Q: What does r²SCAN give for Al₄SiC₄ (#186)?
A: The aa component of the lattice thermal conductivity tensor at 300 K (BTE with r2SCAN force constants) is 32.34 W/m·K, the κ_ph(300 K) parallel to b from the Peierls–Boltzmann equation at the r²SCAN level is 32.34 W/m·K, the κ_L,c(300 K) from DFT (r2SCAN) + phonon BTE is 20.25 W/m·K, the Λ at κ_cum/κ_L = 0.5 (r2SCAN phonon BTE, 300 K) is 46.5 nm, the average lattice thermal conductivity κ_L at 300 K without isotope scattering (Boltzmann transport equation, r2SCAN) is 28.55 W/m·K and the four-phonon scattering rate of heat-carrying phonons normalized to their total rate at 300 K (Boltzmann equation, r2SCAN functional) is 3.0 %.

Q: What does r²SCAN give for Sc₂MoO₆ (scandium molybdenum oxide) (#136)?
A: The aa component of the lattice thermal conductivity tensor at 300 K (BTE with r2SCAN force constants) is 6.97 W/m·K, the κ_ph(300 K) parallel to b from the Peierls–Boltzmann equation at the r²SCAN level is 6.97 W/m·K, the κ_L,c(300 K) from DFT (r2SCAN) + phonon BTE is 7.22 W/m·K, the Λ at κ_cum/κ_L = 0.5 (r2SCAN phonon BTE, 300 K) is 14.7 nm, the average lattice thermal conductivity κ_L at 300 K without isotope scattering (Boltzmann transport equation, r2SCAN) is 7.10 W/m·K and the four-phonon scattering rate of heat-carrying phonons normalized to their total rate at 300 K (Boltzmann equation, r2SCAN functional) is 12.6 %.

Task: estimate the r2SCAN+rVV10 result for Mg3HgO4 (Pmn21).
Answer: aa component of the lattice thermal conductivity tensor at 300 K (BTE with r2SCAN force constants) 10.68 W/m·K, κ_ph(300 K) parallel to b from the Peierls–Boltzmann equation at the r²SCAN level 8.18 W/m·K, κ_L,c(300 K) from DFT (r2SCAN) + phonon BTE 13.35 W/m·K, Λ at κ_cum/κ_L = 0.5 (r2SCAN phonon BTE, 300 K) 37.8 nm, average lattice thermal conductivity κ_L at 300 K without isotope scattering (Boltzmann transport equation, r2SCAN) 11.07 W/m·K and four-phonon scattering rate of heat-carrying phonons normalized to their total rate at 300 K (Boltzmann equation, r2SCAN functional) 15.0 %

Task: estimate the r²SCAN result for AgGa3As2Se2 (P-4m2).
Answer: aa component of the lattice thermal conductivity tensor at 300 K (BTE with r2SCAN force constants) 3.05 W/m·K, κ_ph(300 K) parallel to b from the Peierls–Boltzmann equation at the r²SCAN level 3.05 W/m·K, κ_L,c(300 K) from DFT (r2SCAN) + phonon BTE 0.98 W/m·K, Λ at κ_cum/κ_L = 0.5 (r2SCAN phonon BTE, 300 K) 13.2 nm, average lattice thermal conductivity κ_L at 300 K without isotope scattering (Boltzmann transport equation, r2SCAN) 2.39 W/m·K and four-phonon scattering rate of heat-carrying phonons normalized to their total rate at 300 K (Boltzmann equation, r2SCAN functional) 22.3 %